DFT results

- BaZnSnS4 (Fdd2, #43), Al_Sn, 16b (0.07 0.38 0.29), allowed μ_i giving the lowest defect E_form: r²SCAN+rVV10 with HSE06 band edges (remark: further charges may be stable) formation energy in the +1 charge state with the Fermi level at the valence band maximum 0.56 eV, formation energy in the -1 charge state with the Fermi level at the valence band maximum 2.02 eV
- Sr2Mn3As2O2 (I4/mmm, #139), (114) face, a half layer of Mn termination above SrAs: r²SCAN site-projected magnetic moment of the outermost Mn atoms 3.85 μ_B
- Y4Rh3Zn (Pmmm), (011) surface, ending in half a plane of YZn over YRh: r²SCAN workfunction 3.23 eV
- ZnSiAsP (I212121, #24), V_As, in the growth limit that most favours this defect: r²SCAN with HSE06 band edges formation energy in the +1 charge state with the Fermi level at the valence band maximum 1.68 eV, formation energy in the 0 charge state with the Fermi level at the valence band maximum 2.44 eV, formation energy in the -1 charge state with the Fermi level at the valence band maximum 3.38 eV
- VSe5 (Cmcm): r²SCAN+rVV10 formation energy from the elements -0.42 eV atom⁻¹
- RuPS (P21/c, #14), H_i: HSE06 (+1/0) thermodynamic transition level above the valence band edge 0.87 eV, donor ionization energy (+1/0) 0.36 eV, acceptor ionization energy (0/-1) 1.04 eV, (0/-1) thermodynamic transition level below the conduction band edge 0.20 eV
- CaMgSi (Pnma, #62), (001) face, Ca termination above Si, from the bulk band edges: HSE06 E_vac − E_CBM 2.20 eV
- Rb4CuSi2O7 (P-1, #2), (10-1) face, Rb termination above Rb and 2 O: r²SCAN site-projected magnetic moment of the outermost Cu atoms 0.61 μ_B